{"formula": "CdNi₃Mn₄O₁₂", "sg": "Im-3", "xc": "PBE+U", "a [Å]": 7.327}
{"formula": "MgLu₂Al", "sg": "Fm-3m", "xc": "PBEsol", "a [Å]": 7.101, "mass density [g/cc]": 7.442, "mean nearest-neighbour (NN) spacing [Å]": 3.075}
{"formula": "SnGe2Si3N8", "sg": "Pm", "case": "+1.2% biaxial strain in the (001) plane", "xc": "PBEsol", "a [Å]": 7.987, "b-axis length [Å]": 3.084, "lattice constant c [Å]": 7.955, "mass density [g/cc]": 4.507, "mean nearest-neighbour (NN) spacing [Å]": 1.787, "shortest bond length from Si to its first coordination sphere [Å]": 1.742}
{"formula": "Ba₃Fe₂Si₄O₁₄", "sg": "C2", "xc": "PBE+U", "a [Å]": 14.84, "b-axis length [Å]": 8.125, "lattice constant c [Å]": 5.293, "lattice angle β of the conventional cell [deg]": 92.00}
{"formula": "NbReS₄", "sg": "P-6m2", "case": "at 1.5 GPa", "xc": "rev-vdW-DF2", "a [Å]": 3.259, "lattice constant c [Å]": 11.61, "mass density [g/cc]": 6.335, "mean nearest-neighbour (NN) spacing [Å]": 2.431, "shortest bond length from S to its first coordination sphere [Å]": 2.401, "distance from S to its farthest first-shell neighbor [Å]": 2.460}
{"formula": "GaPSe₄", "sg": "I-4", "xc": "PBE", "a [Å]": 5.972, "lattice constant c [Å]": 9.388, "mass density [g/cc]": 4.133, "mean nearest-neighbour (NN) spacing [Å]": 2.277, "shortest bond length from Se to its first coordination sphere [Å]": 2.240, "distance from Se to its farthest first-shell neighbor [Å]": 2.463}
{"formula": "Mn3Fe5", "sg": "Cmm2", "case": "at 6 GPa", "xc": "PBEsol", "a [Å]": 2.743, "b-axis length [Å]": 3.883, "lattice constant c [Å]": 15.70, "mass density [g/cc]": 8.815, "mean nearest-neighbour (NN) spacing [Å]": 2.371, "shortest bond length from Fe to its first coordination sphere [Å]": 2.377}
{"formula": "GaVS4", "sg": "Cmmm", "case": "at 3 GPa", "xc": "PBEsol", "a [Å]": 7.767, "b-axis length [Å]": 8.137, "lattice constant c [Å]": 3.357, "mass density [g/cc]": 3.896, "mean nearest-neighbour (NN) spacing [Å]": 2.300, "shortest bond length from Ga to its first coordination sphere [Å]": 2.310}
{"formula": "Y₄CrGa₁₂", "sg": "Im-3m", "xc": "PBE", "a [Å]": 8.638}
{"formula": "CdAs₂", "sg": "I4₁22", "case": "+3% biaxial strain in the (001) plane", "xc": "PBEsol", "a [Å]": 8.182, "lattice constant c [Å]": 4.556, "mass density [g/cc]": 5.711, "mean nearest-neighbour (NN) spacing [Å]": 2.541, "shortest bond length from Cd to its first coordination sphere [Å]": 2.713, "distance from Cd to its farthest first-shell neighbor [Å]": 2.713, "lab value": "unstrained CdAs2 (tetragonal, I4122): a = 7.95, c = 4.68 Å, density 5.8 g/cm³"}
{"formula": "ordered HfSn₀.₅Ge₀.₅O₄", "sg": "Cmmm", "xc": "PBEsol", "a [Å]": 6.645, "b-axis length [Å]": 6.703, "lattice constant c [Å]": 6.245, "mass density [g/cc]": 8.075, "mean nearest-neighbour (NN) spacing [Å]": 1.978, "shortest bond length from Sn to its first coordination sphere [Å]": 2.035}
{"formula": "trigonal Te", "case": "-2% biaxial strain in the (0001) plane", "xc": "PBE", "a [Å]": 4.420, "lattice constant c [Å]": 6.037, "mass density [g/cc]": 6.222, "mean nearest-neighbour (NN) spacing [Å]": 2.907, "shortest bond length from Te to its first coordination sphere [Å]": 2.907, "distance from Te to its farthest first-shell neighbor [Å]": 3.454, "lab value": "unstrained Te (hexagonal chains, P3121): density 6.25 g/cm³ (298 K); unstrained Te (trigonal, P3121): a = 4.46 Å"}